DFT results

r2SCAN predicts that a Zn atom (bonded to 4 O; 3.74 Å from the defect) at an O vacancy holding two H (charge +2; as one H on metal and a hydroxyl; the missing O was bonded to 2 In and 1 Zn; nearest metals In at 2.1 Å, In at 2.1 Å, Zn at 2.6 Å, Zn at 3.6 Å and Zn at 3.6 Å) in amorphous InGaZnO4 of low density (5.53 g/cm³) (remark: not checked against measurements; a learned potential made the glass; without the cell's charged background, about 0.2 eV higher per unit of positive charge; with the core hole its sign may differ) has an initial-state contribution to the Zn 1s binding energy shift from the average over Zn atoms in the defect-free film of 0.31 eV and a Zn 1s binding energy shift in the initial-state approximation, relative to the same atom without the defect of 0.02 eV.